Simulation summary

a single Pt adatom on Cu(110) under 1.5% of biaxial compression / r2SCAN+rVV10 / energy change on exchange with a surface atom -0.277 eV
single Hf adatom on the Ag(100) surface / r2SCAN+rVV10 / energy change on exchange with a surface atom -1.487 eV